Simulation summary

Compound  Case  Theory  Remark  Result
Cu at the Σ7 (321) symmetric tilt boundary with a [-111] tilt axis in fcc iridium  1.21 solute atoms/nm²  RPBE  the same calculation in r2SCAN missed its lab check  energy change on moving the solute from its most stable bulk Ir site to the most stable segregation site (negative if bound) -0.15 eV
H diffusion along the coincidence interface between Ir (111) and the (0001) face of β-Si3N4  periodic interface cell with 25:3 surface cells, 30° between the lattices, Si3N4 strain 3.2% × 3.2%  RPBE  the same calculation in r2SCAN missed its lab check; an idealized interface; some host atoms leave their sites in the lowest form  segregation energy from the Ir lattice interior, most stable bulk site as reference (negative = stable segregation) -1.89 eV